## Lu$_4$O$_9$Sr$_3$ (No. 146), (10$\bar{1}$7) facet
r2SCAN results
E$_{surf}$: 1.23 J/m^2

## BeCsP$_5$Si$_3$ (No. 15)
r2SCAN results
density ρ: 2.96 g/cc
formation energy ΔE$_{cp}$ relative to the most competing phases: 4 meV per atom
crystal binding energy relative to isolated atoms: 3.99 eV per atom